DFT results

Within r²SCAN, a neutral missing gallium atom (VGa) in tetragonal Ga2InTi5 in I4/mcm (32-site supercell) is found to have an electronic DOS in a window of about ±0.4 eV centered on the Fermi energy of 1.087 states/eV per atom.